Computed values

Calculations on Pb2FeTaO6 (P4/mmm) (+1.6% biaxial strain in the (001) plane) with LDA (remark: not the ground state) yield a magnetic moment of 0.3 μB per atom.
With PBE+U, we obtain for Ni2InGaO5 (P63/mmc) an average volume per atom of 12 A^3/atom.
With PBEsol, we obtain for Mg3Cd (Pm-3m) (+1.6% uniaxial strain along [001]) an average volume per atom of 21 A^3/atom.
With PBE, we obtain for Cd₂OTe (No. 156) (at 1 GPa) a change in cell volume of -2.109 %.